Simulation summary

| Compound | Symmetry | Case | measured | Method | Remark | Result |
|---|---|---|---|---|---|---|
| ordered MnSe0.5Te0.5 | P-6m2, #187 | under biaxial strain of -1.2% in the (0001) plane | - | DFT (PBE) | - | largest spin moment on one atom 3.858 μB; energy relative to the unstrained cell 2.155 meV/atom; mean in-plane stress, positive in tension -1.027 GPa |
| MnMo2Ba3O9 | P6_3/mmc, #194 | - | - | DFT (r2SCAN) | - | largest spin moment on one atom 4.480 μB |
| MoCrN2 | P-3m1, #164 | P-3m1-ordered, unlike-pair fraction 62% | - | DFT-LDA | doubtful | largest spin moment on one atom 0.000 μB |
| Fe2PbO4 | Cc, #9 | [010]–[001] shear strain: +2.25% | - | DFT (PBE) | - | largest spin moment on one atom 3.527 μB; energy relative to the unstrained cell 0.376 meV/atom; shear stress 0.308 GPa |
| NiNa2O2 | I4/mmm, #139 | - | - | LAK | not the ground state | largest spin moment on one atom 1.376 μB |
| VHfO4 | Cmmm, #65 | under an applied pressure of 8 GPa | - | PBE+U | - | largest spin moment on one atom 1.020 μB |
| FeZnSb4 | P21/c | - | - | DFT (PBE) | - | largest spin moment on one atom 2.750 μB |
| TaCoPbO5 | C2/c, #15 | - | - | PBE+U | - | largest spin moment on one atom 3.010 μB |
| Fe (iron) | Fm-3m, #225 | - | Fe (γ (fcc), Fm-3m): ordered moment 0.7 μB (for Fe, approximate, metastable γ-Fe at low temperature) | SCAN | doubtful | largest spin moment on one atom 2.555 μB |
| Mn3InAuO8 | Cm, #8 | - | - | DFT (r2SCAN) | - | largest spin moment on one atom 3.010 μB |
| SnFePb2O6 | P4/mmm, #123 | - | - | DFT-LDA | - | largest spin moment on one atom 2.782 μB |
| VTiP4O14 | P1, #1 | under biaxial strain of -1% in the (001) plane | - | DFT (PBE) | - | largest spin moment on one atom 0.784 μB; energy relative to the unstrained cell 0.936 meV/atom; mean in-plane stress, positive in tension -1.152 GPa |